According to PBEsol on r²SCAN geometries, Be_Zr in Si2 Zr1 in Cmcm (remark: not checked against measurements) has a dissolution energy of Be with elemental bulk Be and Zr as reference states of 4.33 eV.
At the rev-vdW-DF2 level, oxygen outdiffusion at the palladium (111) surface (1.7 × 10¹⁴ O atoms/cm², migration from the most favorable site 2.15–4.3 Å deep to the most favorable one no deeper than 2.15 Å) (remark: not checked against measurements; not the effective barrier, as the route passes a lower minimum that would trap the atom) shows a saddle-point energy relative to the initial site, ZPE not included of 1.02 eV.
At the HSE level, Si_Al–Ti_Al in wurtzite AlN in P63mc (charge 0, spin 1, about C1 symmetry, nucleus: Al with 4 N at 1.85 to 1.91 Å, 2.95 Å from the atom with the most spin) (remark: the isotropic part lacks core polarization) shows a smallest-magnitude principal value of the ²⁷Al hyperfine tensor of 7.24 MHz, a principal ²⁷Al hyperfine coupling of second-largest magnitude of 7.82 MHz and a principal ²⁷Al hyperfine coupling of largest magnitude of 8.75 MHz.
At the GGA-PBEsol level, the band of the bend of OH bonded to Ru (one mode per cell) at the reacting site after the step O-Ru(C5H5)* + H2O + H2O → O-Ru(OH)* + CpH + H2O (earlier: RuCp2 binds at O-H and loses Cp as CpH) on SiO2(101) (α-cristobalite, 4.9 single silanols/nm²) (simulation cell of 1.6 nm²) (remark: such values missed their lab check in r2SCAN+rVV10; the product may have lower forms) shows a harmonic normal-mode frequency of 583 cm^-1.
According to rev-vdW-DF2, SiHCl3 at the Si-terminated (111) surface of CoSi2 precovered by 3.4 acac per nm² (1.49 nm² cell, acac: acetylacetonate) (remark: this method missed its lab check on clean surfaces; the layer rearranges into a lower form than its reference; the layer has a lower arrangement that the search missed; the clean surface's cell may differ in width) has a change in adsorption energy relative to the clean surface (positive = weaker binding) of 0.07 eV.
According to PBEsol on HSE06 geometries, interstitial H (charge -1; 2.3 Å into the amorphous HfO2 from the interface; nearest its centre are H at 0.0 Å, Hf at 2.0 Å and Hf at 2.0 Å) in a stack of amorphous HfO2 on amorphous Al2O3 (remark: atoms' shifts narrowly missed their lab check; one small model of the interface) has a change in O 1s binding energy on introducing the defect (initial-state model, single atom, higher in value of 2 kinds of site 3.6 Å from the defect centre) of -0.30 eV, an initial-state Al 2p XPS shift produced by the defect at a single atomic site 3.7 Å from its center of -0.19 eV, an initial-state Hf 4f XPS shift produced by the defect at a single atomic site 3.7 Å from its center of -0.33 eV and an initial-state O 1s XPS shift produced by the defect at a single atomic site 3.7 Å from its center of -0.23 eV.
At the HSE06-D3(BJ)//r²SCAN+rVV10 level, the etch step (*Ge)(*Si)(*SiH)GeH + Cl2(g) → (*Ge)(*SiH)GeHCl + *SiCl (Cl2 breaking the Ge-Si back bond) on Si0.5Ge0.5(100)-(2×1), with one H on each dimer atom (at the Ge that starts bonded to H at 1.54, Si at 2.40, Si at 2.46 and Ge at 2.44 Å, whose 2.40 Å bond breaks, 1.22 nm² cell) (remark: its k-points omit Γ, so the gap may be too wide; one random arrangement of the alloy) shows a theoretical electronic band gap of the thin slab prior to the step, with surface states included of 2.07 eV, an energy of the highest occupied state of the initial slab, referenced to vacuum of -5.26 eV, a pre-reaction lowest unoccupied energy level of the slab with respect to vacuum of -3.19 eV, a theoretical electronic gap of the thin product slab (surface states included, no gas-phase products present) of 2.10 eV, a vacuum-referenced energy of the slab's highest occupied state after reaction and desorption of any volatile product of -5.74 eV and a lowest unoccupied energy level of the slab relative to vacuum after the reaction step and removal of any gaseous product of -3.64 eV.
According to ωB97M-V//ωB97X-D3(BJ), the gas-phase protolysis Pt(acac)2 + HN(CH3)2 → Pt(N(CH3)2)(acac) + Hacac (Hacac: acetylacetone (enol), acac: acetylacetonate) (remark: this method missed its lab check on activation energies; the saddle lies below the separated products) has an enthalpy barrier at 298 K with respect to the free reactants on the singlet potential energy surface of 85.6 kJ/mol.